Computed values

tetragonal ZrTiGe2O8 (I-4, tetragonal)
functional: vdW-DF3-opt2
mixing energy relative to ZrGeO4 and TiGeO4 in the I41/a structure: 16.01 meV atom⁻¹